A surface O atom (bonded to Hf, and to Cl of the adsorbate; 1.2 Å above the adsorbate-free surface's top heavy atom) beside reacted ClF3 (split into ClF (on O) and 2 × F (on Hf)) on bare, unpassivated (-111) surface of the monoclinic polymorph of HfO2 (adsorption density 0.76 nm⁻²) was studied in r2SCAN+rVV10 (remark: other products may be lower), where its bonded O–Hf distance equals 2.29 Å and its O(surface)-Cl(adsorbate) bond distance equals 1.51 Å.